Relaxed structures from a DFT study of Ti at the coincidence interface of Ir(111) with bcc Ta(110)

They can include metastable forms and reference structures, such as a clean host or a free molecule. Learned potentials proposed many of the starting structures, and made any amorphous part.

A periodic cell (Ir71Ta40Ti), relaxed in r2SCAN with the first 22 atoms held:
112
Lattice="-4.078 7.0634 0 -6.7967 -7.0634 0 -0.947 -0.6161 22.7645" pbc="T T T"
Ta -8.378 -6.227 19.543
Ta -6.576 -2.019 19.515
Ta -7.019 0.836 19.543
Ta -5.216 5.044 19.515
Ta -5.884 -4.932 19.557
Ta -8.95 -3.5 19.553
Ta -9.434 -0.747 19.55
Ta -3.997 -0.747 19.55
Ta -4.524 2.131 19.557
Ta -7.591 3.563 19.553
Ir -7.077 -4.745 21.827
Ir -8.327 -2.372 21.829
Ir -5.56 -2.445 21.777
Ir -2.89 -2.372 21.829
Ir -2.92 2.25 21.818
Ir -8.357 2.25 21.818
Ir -5.717 2.318 21.827
Ir -4.201 4.618 21.777
Ir -7.022 -0.145 21.869
Ir -1.585 -0.145 21.869
Ir -9.772 0.006 21.919
Ir -4.335 0.006 21.919
Ir -7.445 -4.965 1.345
Ir -8.766 -2.606 1.338
Ir -6.061 -2.575 1.31
Ir -3.327 -2.606 1.336
Ir -10.144 -0.253 1.339
Ir -4.705 -0.25 1.344
Ir -6.076 2.101 1.341
Ir -4.701 4.487 1.313
Ir -7.457 -0.216 1.354
Ir -2.019 -0.216 1.353
Ir -8.813 2.157 1.359
Ir -3.378 2.155 1.358
Ir -4.717 -3.368 3.536
Ir -7.456 1.347 3.533
Ir -1.995 1.349 3.538
Ir -6.084 -5.732 3.554
Ir -7.423 -3.367 3.553
Ir -8.794 -1.022 3.554
Ir -6.08 -1.013 3.553
Ir -3.362 -1.023 3.552
Ir -4.724 1.331 3.558
Ir -6.069 3.688 3.556
Ir -3.357 3.701 3.558
Ir -4.724 6.045 3.553
Ir -8.795 -4.155 5.77
Ir -6.07 -4.163 5.767
Ir -10.158 -1.796 5.773
Ir -7.43 -1.8 5.769
Ir -4.723 -1.788 5.773
Ir -2.009 -1.807 5.777
Ir -8.796 0.547 5.765
Ir -6.072 0.537 5.794
Ir -3.372 0.533 5.773
Ir -0.657 0.553 5.765
Ir -7.437 2.907 5.77
Ir -4.719 2.894 5.774
Ir -7.454 -4.938 7.974
Ir -8.805 -2.552 7.976
Ir -6.061 -2.592 7.959
Ir -3.392 -2.528 7.981
Ir -7.455 -0.253 8.001
Ir -10.187 -0.212 7.984
Ti -4.758 -0.206 8.019
Ir -2.012 -0.235 7.997
Ir -8.771 2.096 7.958
Ir -6.057 2.114 7.97
Ir -3.356 2.072 7.965
Ir -4.706 4.457 7.963
Ir -4.698 -3.425 10.148
Ir -7.453 -3.298 10.198
Ir -7.379 1.316 10.243
Ir -3.34 3.635 10.155
Ir -6.089 3.778 10.208
Ir -6.107 -5.682 10.257
Ir -6.156 -1.069 10.261
Ir -8.9 -0.983 10.315
Ir -3.478 -0.983 10.307
Ir -1.962 1.307 10.256
Ir -4.745 1.403 10.279
Ir -4.781 5.996 10.256
Ta -7.417 -4.281 12.533
Ta -4.999 -2.701 12.533
Ta -5.471 0.047 12.526
Ta -10.928 0.054 12.528
Ta -8.561 1.488 12.519
Ta -3.118 1.497 12.538
Ta -6.061 2.781 12.54
Ta -3.645 4.369 12.536
Ta -7.866 -1.425 12.573
Ta -2.432 -1.42 12.566
Ta -5.925 -4.907 14.886
Ta -8.919 -3.486 14.859
Ta -6.458 -2.084 14.893
Ta -9.444 -0.664 14.898
Ta -4.004 -0.667 14.903
Ta -7.02 0.756 14.884
Ta -1.586 0.753 14.888
Ta -4.566 2.16 14.891
Ta -7.56 3.574 14.859
Ta -5.101 4.981 14.897
Ta -7.414 -4.2 17.193
Ta -4.994 -2.781 17.182
Ta -7.977 -1.361 17.187
Ta -2.539 -1.361 17.191
Ta -10.952 0.043 17.221
Ta -5.516 0.044 17.223
Ta -8.514 1.461 17.193
Ta -3.078 1.463 17.196
Ta -6.056 2.863 17.195
Ta -3.635 4.284 17.183

A periodic cell (Ir71Ta40Ti), relaxed in r2SCAN with the first 22 atoms held:
112
Lattice="-4.078 7.0634 0 -6.7967 -7.0634 0 -0.947 -0.6161 22.7645" pbc="T T T"
Ta -8.378 -6.227 19.543
Ta -6.576 -2.019 19.515
Ta -7.019 0.836 19.543
Ta -5.216 5.044 19.515
Ta -5.884 -4.932 19.557
Ta -8.95 -3.5 19.553
Ta -9.434 -0.747 19.55
Ta -3.997 -0.747 19.55
Ta -4.524 2.131 19.557
Ta -7.591 3.563 19.553
Ir -7.077 -4.745 21.827
Ir -8.327 -2.372 21.829
Ir -5.56 -2.445 21.777
Ir -2.89 -2.372 21.829
Ir -2.92 2.25 21.818
Ir -8.357 2.25 21.818
Ir -5.717 2.318 21.827
Ir -4.201 4.618 21.777
Ir -7.022 -0.145 21.869
Ir -1.585 -0.145 21.869
Ir -9.772 0.006 21.919
Ir -4.335 0.006 21.919
Ir -7.431 -4.97 1.342
Ir -8.759 -2.613 1.335
Ir -6.059 -2.583 1.317
Ir -3.317 -2.612 1.341
Ir -10.135 -0.256 1.338
Ir -4.699 -0.257 1.335
Ir -6.071 2.093 1.34
Ir -4.69 4.483 1.311
Ir -7.45 -0.219 1.357
Ir -2.011 -0.218 1.355
Ir -8.806 2.146 1.359
Ir -3.368 2.147 1.363
Ir -7.401 -3.376 3.53
Ir -3.346 -1.045 3.532
Ir -6.064 3.688 3.531
Ir -6.072 -5.74 3.556
Ir -4.702 -3.371 3.555
Ir -8.784 -1.037 3.555
Ir -6.064 -1.022 3.556
Ir -7.427 1.331 3.558
Ir -4.706 1.324 3.552
Ir -1.997 1.331 3.558
Ir -3.341 3.693 3.558
Ir -4.71 6.035 3.557
Ir -8.792 -4.172 5.782
Ir -6.063 -4.176 5.762
Ir -10.144 -1.816 5.778
Ir -7.415 -1.818 5.771
Ir -4.696 -1.811 5.769
Ir -1.982 -1.816 5.774
Ir -8.784 0.526 5.77
Ir -6.066 0.546 5.768
Ir -3.352 0.549 5.788
Ir -0.645 0.54 5.777
Ir -7.415 2.906 5.765
Ir -4.691 2.886 5.767
Ir -7.416 -4.934 7.979
Ir -8.784 -2.592 7.976
Ir -6.045 -2.642 7.963
Ir -3.341 -2.58 7.977
Ir -10.173 -0.231 7.98
Ir -7.422 -0.242 8.003
Ir -4.729 -0.218 7.975
Ir -2.012 -0.224 8.009
Ir -8.761 2.074 7.958
Ir -6.058 2.114 7.973
Ti -3.321 2.064 7.993
Ir -4.648 4.402 7.96
Ir -4.653 -3.463 10.162
Ir -7.415 -3.324 10.205
Ir -6.099 -1.087 10.244
Ir -3.287 3.572 10.18
Ir -6.032 3.744 10.192
Ir -4.726 5.975 10.245
Ir -6.065 -5.714 10.266
Ir -8.864 -1.016 10.264
Ir -3.429 -1.013 10.266
Ir -7.349 1.279 10.288
Ir -4.714 1.342 10.259
Ir -1.895 1.273 10.293
Ta -7.434 -4.251 12.549
Ta -5.018 -2.673 12.525
Ta -10.957 0.087 12.53
Ta -5.525 0.082 12.525
Ta -8.572 1.514 12.536
Ta -3.142 1.515 12.527
Ta -6.073 2.813 12.541
Ta -3.658 4.399 12.532
Ta -7.882 -1.402 12.557
Ta -2.44 -1.404 12.552
Ta -5.934 -4.889 14.895
Ta -8.939 -3.465 14.861
Ta -6.473 -2.064 14.889
Ta -9.457 -0.647 14.894
Ta -4.019 -0.644 14.888
Ta -7.032 0.774 14.892
Ta -1.599 0.774 14.891
Ta -4.577 2.18 14.89
Ta -7.575 3.597 14.861
Ta -5.116 5.003 14.893
Ta -7.421 -4.19 17.195
Ta -5.001 -2.769 17.18
Ta -7.982 -1.352 17.189
Ta -2.547 -1.351 17.185
Ta -10.96 0.052 17.22
Ta -5.522 0.052 17.221
Ta -8.52 1.471 17.196
Ta -3.084 1.472 17.193
Ta -6.062 2.874 17.195
Ta -3.641 4.294 17.182

A periodic cell (Ir71Ta40Ti), relaxed in r2SCAN with the first 22 atoms held:
112
Lattice="-4.078 7.0634 0 -6.7967 -7.0634 0 -0.947 -0.6161 22.7645" pbc="T T T"
Ta -8.378 -6.227 19.543
Ta -6.576 -2.019 19.515
Ta -7.019 0.836 19.543
Ta -5.216 5.044 19.515
Ta -5.884 -4.932 19.557
Ta -8.95 -3.5 19.553
Ta -9.434 -0.747 19.55
Ta -3.997 -0.747 19.55
Ta -4.524 2.131 19.557
Ta -7.591 3.563 19.553
Ir -7.077 -4.745 21.827
Ir -8.327 -2.372 21.829
Ir -5.56 -2.445 21.777
Ir -2.89 -2.372 21.829
Ir -2.92 2.25 21.818
Ir -8.357 2.25 21.818
Ir -5.717 2.318 21.827
Ir -4.201 4.618 21.777
Ir -7.022 -0.145 21.869
Ir -1.585 -0.145 21.869
Ir -9.772 0.006 21.919
Ir -4.335 0.006 21.919
Ir -7.43 -4.959 1.347
Ir -8.752 -2.605 1.336
Ir -6.052 -2.572 1.312
Ir -3.323 -2.607 1.34
Ir -10.133 -0.248 1.337
Ir -4.697 -0.247 1.34
Ir -6.071 2.101 1.343
Ir -4.689 4.491 1.314
Ir -7.449 -0.212 1.356
Ir -2.013 -0.21 1.352
Ir -8.804 2.154 1.357
Ir -3.367 2.154 1.355
Ir -4.688 -3.346 3.534
Ir -3.349 3.715 3.532
Ir -4.708 6.038 3.53
Ir -6.071 -5.727 3.555
Ir -7.41 -3.372 3.555
Ir -8.784 -1.022 3.557
Ir -6.066 -1.016 3.555
Ir -3.341 -1.014 3.555
Ir -7.434 1.344 3.559
Ir -4.705 1.34 3.555
Ir -1.99 1.346 3.555
Ir -6.053 3.692 3.552
Ir -7.432 -6.496 5.779
Ir -8.763 -4.162 5.779
Ir -6.067 -4.165 5.776
Ir -10.138 -1.792 5.767
Ir -7.419 -1.806 5.78
Ir -4.699 -1.794 5.773
Ir -1.973 -1.803 5.77
Ir -8.791 0.54 5.777
Ir -3.338 0.549 5.767
Ir -6.071 0.558 5.777
Ir -7.42 2.913 5.761
Ir -4.688 2.915 5.763
Ti -7.413 -4.916 8.001
Ir -8.754 -2.6 7.978
Ir -6.036 -2.615 7.964
Ir -3.355 -2.582 7.976
Ir -10.182 -0.168 7.979
Ir -7.438 -0.238 8.006
Ir -4.715 -0.189 7.982
Ir -1.995 -0.232 7.998
Ir -8.756 2.104 7.959
Ir -3.318 2.086 7.962
Ir -6.053 2.151 7.978
Ir -4.657 4.47 7.959
Ir -3.277 3.635 10.149
Ir -4.653 -3.432 10.161
Ir -7.4 -3.265 10.233
Ir -6.105 -1.044 10.238
Ir -6.038 3.784 10.206
Ir -4.741 6.026 10.229
Ir -6.068 -5.667 10.275
Ir -8.867 -0.972 10.296
Ir -3.433 -0.98 10.283
Ir -7.357 1.319 10.266
Ir -1.92 1.323 10.265
Ir -4.713 1.393 10.28
Ta -7.455 -4.319 12.539
Ta -5.057 -2.711 12.528
Ta -10.963 0.027 12.535
Ta -5.534 0.048 12.53
Ta -8.584 1.469 12.534
Ta -3.157 1.47 12.534
Ta -6.103 2.774 12.534
Ta -3.692 4.346 12.524
Ta -7.903 -1.445 12.572
Ta -2.468 -1.44 12.562
Ta -5.947 -4.919 14.893
Ta -8.951 -3.503 14.858
Ta -6.488 -2.096 14.894
Ta -9.471 -0.678 14.901
Ta -4.036 -0.674 14.897
Ta -7.05 0.744 14.887
Ta -1.612 0.744 14.887
Ta -4.595 2.146 14.89
Ta -7.594 3.565 14.861
Ta -5.128 4.969 14.89
Ta -7.429 -4.205 17.196
Ta -5.008 -2.785 17.182
Ta -7.992 -1.368 17.189
Ta -2.554 -1.366 17.188
Ta -10.966 0.037 17.222
Ta -5.529 0.037 17.221
Ta -8.528 1.457 17.195
Ta -3.091 1.457 17.195
Ta -6.068 2.86 17.193
Ta -3.649 4.278 17.181

A periodic cell (Ir71Ta40Ti), relaxed in r2SCAN with the first 22 atoms held:
112
Lattice="-4.078 7.0634 0 -6.7967 -7.0634 0 -0.947 -0.6161 22.7645" pbc="T T T"
Ta -8.378 -6.227 19.543
Ta -6.576 -2.019 19.515
Ta -7.019 0.836 19.543
Ta -5.216 5.044 19.515
Ta -5.884 -4.932 19.557
Ta -8.95 -3.5 19.553
Ta -9.434 -0.747 19.55
Ta -3.997 -0.747 19.55
Ta -4.524 2.131 19.557
Ta -7.591 3.563 19.553
Ir -7.077 -4.745 21.827
Ir -8.327 -2.372 21.829
Ir -5.56 -2.445 21.777
Ir -2.89 -2.372 21.829
Ir -2.92 2.25 21.818
Ir -8.357 2.25 21.818
Ir -5.717 2.318 21.827
Ir -4.201 4.618 21.777
Ir -7.022 -0.145 21.869
Ir -1.585 -0.145 21.869
Ir -9.772 0.006 21.919
Ir -4.335 0.006 21.919
Ir -7.428 -4.963 1.343
Ir -8.752 -2.61 1.336
Ir -6.048 -2.579 1.311
Ir -3.316 -2.611 1.335
Ir -10.135 -0.252 1.338
Ir -4.692 -0.25 1.343
Ir -6.071 2.101 1.339
Ir -4.69 4.487 1.318
Ir -7.453 -0.217 1.356
Ir -2.007 -0.215 1.355
Ir -8.802 2.153 1.361
Ir -3.363 2.156 1.357
Ir -8.769 -1.019 3.534
Ir -3.352 -1.022 3.535
Ir -4.706 1.319 3.531
Ir -6.065 -5.736 3.556
Ir -7.411 -3.376 3.554
Ir -4.693 -3.361 3.557
Ir -6.065 -1.022 3.553
Ir -7.422 1.341 3.558
Ir -1.991 1.337 3.562
Ir -6.045 3.688 3.551
Ir -3.339 3.703 3.556
Ir -4.703 6.042 3.557
Ir -7.431 -6.521 5.783
Ir -8.779 -4.16 5.774
Ir -6.05 -4.165 5.769
Ir -10.146 -1.808 5.784
Ir -7.419 -1.808 5.765
Ir -4.691 -1.792 5.766
Ir -1.964 -1.817 5.782
Ir -8.778 0.534 5.77
Ir -6.064 0.547 5.773
Ir -3.344 0.537 5.768
Ir -7.404 2.908 5.767
Ir -4.695 2.913 5.777
Ir -7.415 -4.928 7.977
Ir -8.777 -2.567 7.982
Ir -6.025 -2.611 7.961
Ir -3.349 -2.584 7.974
Ir -7.441 -0.261 8.005
Ir -1.978 -0.277 8.005
Ir -10.167 -0.226 7.981
Ir -4.718 -0.209 7.979
Ir -8.738 2.103 7.965
Ir -3.33 2.118 7.954
Ir -6.042 2.158 7.97
Ti -4.661 4.455 7.989
Ir -4.641 -3.447 10.174
Ir -7.384 -3.309 10.209
Ir -6.089 -1.068 10.239
Ir -3.266 3.619 10.177
Ir -6.022 3.765 10.212
Ir -4.722 5.993 10.241
Ir -6.066 -5.693 10.265
Ir -8.864 -1 10.281
Ir -3.404 -0.995 10.266
Ir -7.347 1.301 10.269
Ir -1.902 1.303 10.271
Ir -4.703 1.383 10.258
Ta -7.468 -4.279 12.542
Ta -5.055 -2.707 12.533
Ta -10.993 0.069 12.531
Ta -5.54 0.056 12.526
Ta -8.599 1.469 12.529
Ta -3.159 1.479 12.525
Ta -6.122 2.773 12.542
Ta -3.724 4.369 12.529
Ta -7.905 -1.439 12.562
Ta -2.481 -1.431 12.568
Ta -5.954 -4.912 14.89
Ta -8.962 -3.487 14.858
Ta -6.494 -2.087 14.893
Ta -9.48 -0.666 14.891
Ta -4.041 -0.668 14.898
Ta -7.053 0.75 14.887
Ta -1.62 0.754 14.888
Ta -4.596 2.153 14.886
Ta -7.599 3.57 14.868
Ta -5.138 4.977 14.895
Ta -7.432 -4.201 17.194
Ta -5.012 -2.783 17.182
Ta -7.996 -1.363 17.187
Ta -2.556 -1.363 17.19
Ta -10.968 0.04 17.219
Ta -5.532 0.041 17.221
Ta -8.53 1.46 17.194
Ta -3.093 1.461 17.194
Ta -6.071 2.862 17.196
Ta -3.652 4.283 17.181

A periodic cell (Ir71Ta40Ti), relaxed in r2SCAN with the first 22 atoms held:
112
Lattice="-4.078 7.0634 0 -6.7967 -7.0634 0 -0.947 -0.6161 22.7645" pbc="T T T"
Ta -8.378 -6.227 19.543
Ta -6.576 -2.019 19.515
Ta -7.019 0.836 19.543
Ta -5.216 5.044 19.515
Ta -5.884 -4.932 19.557
Ta -8.95 -3.5 19.553
Ta -9.434 -0.747 19.55
Ta -3.997 -0.747 19.55
Ta -4.524 2.131 19.557
Ta -7.591 3.563 19.553
Ir -7.077 -4.745 21.827
Ir -8.327 -2.372 21.829
Ir -5.56 -2.445 21.777
Ir -2.89 -2.372 21.829
Ir -2.92 2.25 21.818
Ir -8.357 2.25 21.818
Ir -5.717 2.318 21.827
Ir -4.201 4.618 21.777
Ir -7.022 -0.145 21.869
Ir -1.585 -0.145 21.869
Ir -9.772 0.006 21.919
Ir -4.335 0.006 21.919
Ir -7.431 -4.963 1.344
Ir -8.761 -2.608 1.335
Ir -6.054 -2.575 1.311
Ir -3.323 -2.609 1.338
Ir -10.139 -0.255 1.335
Ir -4.701 -0.254 1.337
Ir -6.077 2.1 1.342
Ir -4.696 4.488 1.314
Ir -7.453 -0.216 1.358
Ir -2.016 -0.218 1.355
Ir -8.805 2.154 1.356
Ir -3.375 2.151 1.359
Ir -6.084 -5.727 3.534
Ir -7.419 -3.385 3.53
Ir -4.703 1.339 3.532
Ir -4.709 -3.364 3.559
Ir -8.788 -1.026 3.551
Ir -6.076 -1.019 3.553
Ir -3.356 -1.027 3.554
Ir -7.437 1.336 3.558
Ir -1.999 1.336 3.557
Ir -6.06 3.683 3.555
Ir -3.344 3.705 3.558
Ir -4.71 6.044 3.554
Ir -7.436 -6.504 5.768
Ir -8.78 -4.158 5.775
Ir -6.066 -4.167 5.766
Ir -10.14 -1.796 5.769
Ir -7.432 -1.792 5.777
Ir -4.72 -1.803 5.775
Ir -1.99 -1.807 5.773
Ir -8.78 0.529 5.777
Ir -6.088 0.544 5.776
Ir -3.36 0.533 5.759
Ir -7.431 2.897 5.781
Ir -4.7 2.897 5.765
Ir -7.415 -4.921 7.977
Ir -8.792 -2.551 7.981
Ir -6.062 -2.577 7.956
Ir -3.367 -2.578 7.978
Ti -7.441 -0.256 8.031
Ir -10.185 -0.225 7.976
Ir -4.741 -0.208 7.976
Ir -2.006 -0.25 8.002
Ir -8.744 2.046 7.967
Ir -6.066 2.131 7.973
Ir -3.347 2.067 7.962
Ir -4.676 4.463 7.961
Ir -4.675 -3.446 10.155
Ir -7.424 -3.288 10.202
Ir -3.324 3.61 10.157
Ir -6.068 3.763 10.204
Ir -6.077 -5.695 10.258
Ir -6.108 -1.077 10.254
Ir -8.9 -1.013 10.308
Ir -3.448 -1.009 10.297
Ir -7.373 1.306 10.273
Ir -1.93 1.299 10.252
Ir -4.743 1.356 10.265
Ir -4.761 5.991 10.25
Ta -7.433 -4.274 12.534
Ta -5.016 -2.695 12.534
Ta -10.949 0.067 12.528
Ta -5.499 0.069 12.54
Ta -8.575 1.491 12.539
Ta -3.13 1.497 12.522
Ta -6.072 2.791 12.542
Ta -3.661 4.371 12.529
Ta -7.862 -1.413 12.567
Ta -2.443 -1.419 12.568
Ta -5.934 -4.901 14.887
Ta -8.93 -3.482 14.856
Ta -6.469 -2.079 14.893
Ta -9.452 -0.659 14.894
Ta -4.014 -0.659 14.901
Ta -7.032 0.762 14.896
Ta -1.595 0.762 14.888
Ta -4.572 2.162 14.888
Ta -7.571 3.581 14.863
Ta -5.11 4.985 14.892
Ta -7.42 -4.197 17.193
Ta -4.999 -2.778 17.183
Ta -7.983 -1.359 17.188
Ta -2.544 -1.358 17.188
Ta -10.957 0.047 17.22
Ta -5.52 0.046 17.224
Ta -8.52 1.465 17.196
Ta -3.082 1.465 17.194
Ta -6.06 2.866 17.195
Ta -3.638 4.286 17.18

A periodic cell (Ir71Ta40Ti), relaxed in r2SCAN with the first 22 atoms held:
112
Lattice="-4.078 7.0634 0 -6.7967 -7.0634 0 -0.947 -0.6161 22.7645" pbc="T T T"
Ta -8.378 -6.227 19.543
Ta -6.576 -2.019 19.515
Ta -7.019 0.836 19.543
Ta -5.216 5.044 19.515
Ta -5.884 -4.932 19.557
Ta -8.95 -3.5 19.553
Ta -9.434 -0.747 19.55
Ta -3.997 -0.747 19.55
Ta -4.524 2.131 19.557
Ta -7.591 3.563 19.553
Ir -7.077 -4.745 21.827
Ir -8.327 -2.372 21.829
Ir -5.56 -2.445 21.777
Ir -2.89 -2.372 21.829
Ir -2.92 2.25 21.818
Ir -8.357 2.25 21.818
Ir -5.717 2.318 21.827
Ir -4.201 4.618 21.777
Ir -7.022 -0.145 21.869
Ir -1.585 -0.145 21.869
Ir -9.772 0.006 21.919
Ir -4.335 0.006 21.919
Ir -7.434 -4.961 1.342
Ir -8.761 -2.608 1.342
Ir -6.055 -2.577 1.311
Ir -3.325 -2.609 1.337
Ir -10.137 -0.252 1.337
Ir -4.707 -0.253 1.34
Ir -6.076 2.102 1.344
Ir -4.697 4.485 1.31
Ir -7.455 -0.213 1.355
Ir -2.015 -0.212 1.358
Ir -8.81 2.153 1.36
Ir -3.374 2.155 1.356
Ir -6.066 -1.012 3.535
Ir -2.003 1.326 3.536
Ir -4.724 6.05 3.532
Ir -6.078 -5.732 3.559
Ir -7.424 -3.374 3.552
Ir -4.712 -3.361 3.556
Ir -8.791 -1.026 3.555
Ir -3.356 -1.028 3.554
Ir -7.439 1.336 3.561
Ir -4.715 1.337 3.557
Ir -6.058 3.691 3.552
Ir -3.347 3.705 3.552
Ir -7.445 -6.511 5.773
Ir -6.072 -4.164 5.774
Ir -8.789 -4.148 5.772
Ir -10.139 -1.81 5.78
Ir -7.441 -1.813 5.783
Ir -4.719 -1.798 5.763
Ir -1.985 -1.796 5.766
Ir -8.798 0.527 5.779
Ir -6.083 0.55 5.775
Ir -3.353 0.534 5.77
Ir -7.427 2.908 5.773
Ir -4.699 2.905 5.762
Ir -7.444 -4.882 7.969
Ti -8.804 -2.565 8.004
Ir -6.04 -2.598 7.958
Ir -3.362 -2.567 7.98
Ir -7.459 -0.259 8.015
Ir -10.163 -0.24 7.98
Ir -4.756 -0.228 7.983
Ir -2.001 -0.236 8.006
Ir -8.774 2.087 7.963
Ir -3.333 2.098 7.952
Ir -6.053 2.157 7.976
Ir -4.688 4.447 7.957
Ir -4.681 -3.44 10.167
Ir -7.437 -3.29 10.207
Ir -1.934 1.33 10.241
Ir -3.326 3.636 10.161
Ir -6.072 3.775 10.213
Ir -4.748 6.001 10.242
Ir -6.089 -5.68 10.263
Ir -6.131 -1.069 10.257
Ir -8.883 -0.976 10.319
Ir -3.448 -0.99 10.291
Ir -7.373 1.321 10.253
Ir -4.733 1.379 10.261
Ta -7.413 -4.284 12.534
Ta -4.999 -2.69 12.54
Ta -10.934 0.047 12.527
Ta -5.497 0.061 12.527
Ta -8.564 1.497 12.526
Ta -3.12 1.488 12.523
Ta -6.063 2.79 12.54
Ta -3.642 4.365 12.539
Ta -7.866 -1.43 12.578
Ta -2.437 -1.417 12.564
Ta -5.927 -4.904 14.89
Ta -8.919 -3.489 14.857
Ta -6.462 -2.079 14.896
Ta -9.448 -0.662 14.9
Ta -4.01 -0.662 14.899
Ta -7.028 0.758 14.887
Ta -1.589 0.757 14.886
Ta -4.566 2.158 14.886
Ta -7.565 3.578 14.865
Ta -5.105 4.982 14.889
Ta -7.417 -4.199 17.195
Ta -4.995 -2.779 17.183
Ta -7.98 -1.359 17.188
Ta -2.541 -1.36 17.188
Ta -10.955 0.044 17.222
Ta -5.518 0.044 17.222
Ta -8.517 1.463 17.195
Ta -3.08 1.462 17.195
Ta -6.057 2.866 17.194
Ta -3.636 4.285 17.181

A periodic cell (Ir71Ta40Ti), relaxed in r2SCAN with the first 22 atoms held:
112
Lattice="-4.078 7.0634 0 -6.7967 -7.0634 0 -0.947 -0.6161 22.7645" pbc="T T T"
Ta -8.378 -6.227 19.543
Ta -6.576 -2.019 19.515
Ta -7.019 0.836 19.543
Ta -5.216 5.044 19.515
Ta -5.884 -4.932 19.557
Ta -8.95 -3.5 19.553
Ta -9.434 -0.747 19.55
Ta -3.997 -0.747 19.55
Ta -4.524 2.131 19.557
Ta -7.591 3.563 19.553
Ir -7.077 -4.745 21.827
Ir -8.327 -2.372 21.829
Ir -5.56 -2.445 21.777
Ir -2.89 -2.372 21.829
Ir -2.92 2.25 21.818
Ir -8.357 2.25 21.818
Ir -5.717 2.318 21.827
Ir -4.201 4.618 21.777
Ir -7.022 -0.145 21.869
Ir -1.585 -0.145 21.869
Ir -9.772 0.006 21.919
Ir -4.335 0.006 21.919
Ir -7.428 -4.968 1.34
Ir -8.755 -2.613 1.339
Ir -6.05 -2.581 1.311
Ir -3.316 -2.612 1.337
Ir -10.132 -0.256 1.339
Ir -4.697 -0.257 1.337
Ir -6.07 2.096 1.341
Ir -4.69 4.484 1.312
Ir -7.448 -0.219 1.355
Ir -2.011 -0.219 1.357
Ir -8.803 2.15 1.356
Ir -3.365 2.146 1.363
Ir -6.061 -5.738 3.55
Ir -7.405 -3.381 3.55
Ir -6.064 -1.028 3.547
Ir -3.343 -1.035 3.549
Ir -1.99 1.333 3.546
Ir -3.34 3.699 3.55
Ir -4.703 6.036 3.55
Ir -4.698 -3.368 3.553
Ir -8.779 -1.033 3.555
Ir -7.429 1.333 3.553
Ir -4.709 1.326 3.551
Ir -6.051 3.683 3.55
Ir -7.437 -6.517 5.747
Ir -8.775 -4.182 5.737
Ir -6.055 0.55 5.742
Ir -6.051 -4.178 5.772
Ir -10.136 -1.806 5.764
Ir -7.415 -1.817 5.77
Ir -4.7 -1.81 5.77
Ir -1.974 -1.814 5.773
Ir -8.777 0.524 5.768
Ir -3.342 0.525 5.758
Ir -7.414 2.894 5.773
Ir -4.69 2.893 5.765
Ir -7.416 -4.935 7.978
Ir -8.785 -2.596 7.974
Ir -6.034 -2.628 7.975
Ir -3.342 -2.588 7.987
Ir -7.42 -0.265 8.006
Ir -1.989 -0.252 8.004
Ir -10.145 -0.241 8.003
Ir -4.73 -0.225 7.973
Ir -8.759 2.069 7.968
Ir -6.056 2.123 7.992
Ir -3.315 2.071 7.958
Ir -4.664 4.44 7.963
Ti -8.893 -0.967 10.132
Ir -4.649 -3.465 10.176
Ir -7.429 -3.245 10.214
Ir -6.064 -1.075 10.238
Ir -3.303 3.616 10.17
Ir -6.038 3.761 10.213
Ir -6.057 -5.716 10.253
Ir -3.422 -1.005 10.286
Ir -7.361 1.245 10.326
Ir -4.718 1.344 10.263
Ir -1.9 1.301 10.271
Ir -4.733 5.976 10.254
Ta -6.909 -6.971 12.528
Ta -7.449 -4.232 12.537
Ta -5.03 -2.678 12.526
Ta -5.533 0.086 12.54
Ta -8.597 1.507 12.545
Ta -3.141 1.504 12.525
Ta -6.085 2.808 12.549
Ta -3.673 4.391 12.53
Ta -7.884 -1.38 12.592
Ta -2.46 -1.413 12.568
Ta -5.954 -4.885 14.893
Ta -8.952 -3.473 14.866
Ta -6.505 -2.052 14.869
Ta -9.467 -0.641 14.899
Ta -4.03 -0.646 14.898
Ta -7.044 0.789 14.909
Ta -1.609 0.773 14.896
Ta -4.579 2.175 14.893
Ta -7.585 3.597 14.867
Ta -5.122 5.002 14.898
Ta -7.428 -4.188 17.199
Ta -5.013 -2.767 17.179
Ta -2.555 -1.353 17.191
Ta -7.992 -1.347 17.191
Ta -10.963 0.052 17.221
Ta -5.526 0.051 17.226
Ta -8.527 1.478 17.201
Ta -3.086 1.472 17.195
Ta -6.067 2.873 17.195
Ta -3.646 4.293 17.185
